{"formula": "CH2C(C)C(CH)CH2* + O* -> CH2C(C)C(C)CH2* + OH* on Ru (10-15)", "xc": "r2SCAN+rVV10//rev-vdW-DF2", "remark": "not checked against measurements", "energy change of the surface reaction, each species adsorbed on its own [eV]": -0.06}